harmonic transition-state theory on RPBE//rev-vdW-DF2 gives the dissociation of adsorbed CoH(PF3)4 into adsorbed CoH(PF3)3 and PF3 on the Si-terminated CoSi2(111) surface precovered with 16.1 silicon atoms per nm² (1.49 nm² surface supercell) (remark: the barrier may be too high, as the path starts above the reactants' lowest state; the saddle is mainly another motion than the bond's breaking; may be too fast, as any rise to the separated fragments isn't counted; the reactant is unbound in this method, so this means little) a log10 of the forward rate constant in s⁻¹ (200 °C) of -5.3, a log10 of the forward rate constant in s⁻¹ (300 °C) of -2.4 and a log10 of the forward rate constant in s⁻¹ (400 °C) of -0.3.
ωB97M-V/C-PCM//B3LYP-D4 gives GeH(GeH3)(OH)-GeH3 + H2O + H3O⁺ in water, Ge-Ge bond cleavage by acid hydrolysis (cluster model of germanium) (1 M etchant, +3 explicit H2O, direct reaction, no adduct formed) (remark: this method missed its lab check; the change with temperature is unreliable; probably too high, as the hydronium must stay beside the bond; ωB97M-V's barriers for Ge and SiGe are far above those from measured etch rates) a log10 of the Eyring rate per bond in s⁻¹ (80 °C, 1 mol/L of etchant) of -16.5 and a log10 of the Eyring rate per bond in s⁻¹ (160 °C, 1 mol/L of etchant) of -12.9.
optB88-vdW on rev-vdW-DF2 geometries predicts that an ordered monolayer of the carboxylic acid C12H22O2 (R-COOH → RCOO* + ½ H2, R = undec-10-enyl) on bare Al(111) (4.84 molecules per nm², 1 per cell) (remark: not checked against measurements; noisy by about 0.05 eV) has a work function of the uncoated surface of 4.26 eV.
r2SCAN gives an O atom (bonded to 4 Zn; 3.19 Å from the defect) at an O vacancy (charge +2; the missing O was bonded to 4 Zn; nearest metals Zn at 1.9 Å, Zn at 2.2 Å, Zn at 2.5 Å, Zn at 2.5 Å and Zn at 3.3 Å) in amorphous In-Zn oxide (In:Zn = 1:5) (remark: not checked against measurements; a learned potential made the glass; without the cell's charged background, about 0.2 eV higher per unit of positive charge; with the core hole its sign may differ) an initial-state O 1s binding-energy shift (relative to its element's mean in the defect-free film) of 0.33 eV and an initial-state O 1s binding-energy shift (relative to the same atom without the defect) of -0.02 eV.
PBE0-D3(BJ)/SMD//B3LYP-D4 gives aqueous Ti-O scission with HF as the etching species (Ti(OH)3-OTi(OH)3 cluster for TiO2) (no further explicit waters, etchant at 1 mol/L, an alternative to the lowest path found, a path on which the metal first binds the new group) (remark: this method missed its lab check; the metal has fewer neighbors than in many solids, so may react far more easily than its film; the metal may hold too few waters; ωB97M-V's barriers on metals are below measured ones; forms with a further bridge, which can be much lower, were left out) a Gibbs energy barrier at 25 °C (largest rise from the reactants or any minimum reached first) of 69.3 kJ/mol.
r2SCAN gives the magnesium-gallium pair (Mg_Ga–Ga_As) in zinc blende GaAs (lowest formation energy configuration for each q) a relaxation volume (charge -1, Fermi level at the valence band top) of 10.7 Å³, a relaxation volume (charge -1, Fermi level at the conduction band bottom) of -7.1 Å³, a slope of the formation energy with tensile biaxial strain in the (001) plane (charge -1, Fermi level at the valence band top) of -55 meV/%, a slope of the formation energy with tensile strain under uniaxial stress along [110] (charge -1, Fermi level at the valence band top, minimum over orientations) of -65 meV/% and a slope of the formation energy with tensile strain under uniaxial stress along [110] (charge -1, Fermi level at the valence band top, maximum over orientations) of 10 meV/%.
HSE06//r²SCAN+rVV10 predicts that the H-capped Ge(100)-(2×1) dimer surface, one H per dimer atom, after F substitution of 6.3 H per square nanometre (surface unit cell of 1.28 nm²) (remark: r2SCAN+rVV10 missed its lab check on level shifts) has a highest occupied level of the slab's upper half (relative to vacuum) of -7.54 eV and a lowest unoccupied level of the slab's upper half (relative to vacuum) of -5.86 eV.
PBEsol ΔSCF on r²SCAN geometries predicts that C on B's site next to interstitial H in BN (F-43m) (charge -2, atom: N with 1 C at 1.47 Å and 3 B at 1.51 to 1.62 Å, 1.5 Å from the defect) (remark: such values missed their lab check) has a core-level N 1s binding-energy shift (relative to the perfect crystal) of -0.68 eV.
HSE06 gives a regular O atom (as a self-trapping site) near the interface of amorphous HfO2 on amorphous InGaZn4O7 (a-InGaZn4O7 side, 2.3 Å from interface 2, local coordination 1 Ga + 1 In + 1 Zn) (remark: one site in one model) a net spin moment (charge state 0) of 0.00 μB.
r2SCAN predicts that R3m InGaZnO4 with 25% of the Ga atoms replaced by Sb (3.1×10²¹ cm⁻³) (crystal with separate Ga and Zn layers, neutral dopants in a periodic supercell, undoped r2SCAN lattice parameters, Cs site symmetry, without SOC) (remark: not checked against measurements) has a mean energy of the Sb p level in the conduction band (above the valence band edge) of 3.69 eV, a bottom of the Sb p level in the conduction band (above the valence band edge) of 3.06 eV, a top of the Sb p level in the conduction band (above the valence band edge) of 4.51 eV, a filling of the Sb p level in the conduction band of 0.0 % and a share on Sb of the Sb p level in the conduction band of 36 %.
r²SCAN ΔSCF on r²SCAN+rVV10 geometries gives a surface Zr atom (bonded to 6 O, and to N of the adsorbate; 1.4 Å below the adsorbate-free surface's top heavy atom; one of 2 alike) beside intact adsorbed Ti(NMe2)4 on monoclinic ZrO2(-111) hydroxylated to 4.5 bridged OH groups/nm² (coverage 0.75 × 10¹⁴ cm⁻²) (remark: its lab check passed, but had no case like this; its calibration, in a metal, may not carry over; a bond of the surface opens; less sure for a transition metal in a compound) a core-level Zr 3d5/2 binding energy (from the vacuum level of the adsorbate-free surface, calibrated to one measured line) of 185.82 eV.
RPBE on r²SCAN geometries predicts that a beryllium dopant on a carbon site in Ti3SiC2 (No. 194) (remark: not checked against measurements) has a solution energy (against bulk Be and diamond) of 3.45 eV.